Li5PS4Cl2 [Amm2], uniaxial [010] strain of -4.5% | PET-OMAD-S (machine-learned potential) | energy relative to the unstrained cell: 4.471 meV/atom | uniaxial stress, positive in tension: -1.773 GPa
In4AlN4As [R3m], uniaxial [0001] strain of +2.4% | DFT-r2SCAN (remark: doubtful) | energy relative to the unstrained cell: 5.881 meV/atom